First-principles data

| Formula | Symmetry | System | Functional | Calculated energy gap [eV] | measured |
|---|---|---|---|---|---|
| La₂SbSe | #166 | - | HSEsol | 0.00 | - |
| MoW₄Ta₂ | #8 | - | vdW-DF-C09 | 0.00 | - |
| PtKRbTe₂ | #44 | - | DFT (LDA) | 0.74 | - |
| Ni₂CoFe₉Mn₃ | #8 | - | HSEsol | 0.00 | - |
| CaNaP | #216 | - | hybrid DFT (HSE06) | 2.58 | - |
| (1 0 0)-oriented AlPt₇Ge₂ surface | #139 | 7.9 Å slab | DFT-PBEsol | 0.00 | - |
| (0 0 1)-oriented AgCa₂N surface | #63 | 14.6 Å slab | MS0 | 0.00 | - |
| (112̄0)-oriented Au₄LaBa surface | #191 | 9.5 Å slab | hybrid DFT (HSE06) | 0.00 | - |
| (0 0 1)-oriented In₂ZnSc surface | #63 | 5.0 Å slab | mBEEF | 0.00 | - |
| niobium(III) oxide | #148 | - | r2SCAN+D3(BJ)-ATM | 0.26 | - |
| LaCa₄Se₅ | - | (001)-oriented slab, roughly 15 Å in thickness, a {100} face of the cubic parent, outermost calcium substituted with magnesium | HSEsol+SOC | 0.00 | - |
| (112̄0)-oriented Sc₂SiSe surface | #166 | 7.6 Å slab | DFT-PBEsol | 0.00 | - |
| (1 1 0)-oriented Al₄Cu₂Co surface | #12 | 7.9 Å slab | BEEF-vdW | 0.00 | - |
| (1 0 0)-oriented β-YF3-type gadolinium fluoride surface | - | 9.8 Å slab | HSEsol | 7.56 | GdF3 (Pnma): band gap 11.0 eV (film) |
| (1 1 1)-oriented Ni₆BSn₂ surface | #225 | 13.0 Å slab | r2SCAN+rVV10 | 0.00 | - |
| (1 1 0)-oriented Al₂RhRu surface | #225 | 4.2 Å slab | DFT (r2SCAN) | 0.00 | - |
| CrSrBaO₄ | #11 | - | DFT (r2SCAN) | 1.53 | - |
| MoCr2 | P63/mmc | - | hybrid DFT (HSE06) | 0.00 | - |
| Pd6Au5Ag | P2/m | - | DFT (r2SCAN) | 0.00 | - |
| Hf3ZrSeTe7 | Cm | - | vdW-DF | 0.00 | - |
| La2PdIn2 | C2/m | (010) surface, 6.0 Å film | DFT-PBEsol | 0.00 | - |
| Ti2AgAl3 | P3m1 | (11-20) surface, 8.7 Å film | hybrid DFT (HSE06) | 0.00 | - |
| CdCuGd | #189 | - | hybrid DFT (HSE06) | 0.00 | - |
| (1 0 0)-oriented MnYGe surface | #129 | 11.8 Å slab | hybrid DFT (HSE06) | 0.00 | - |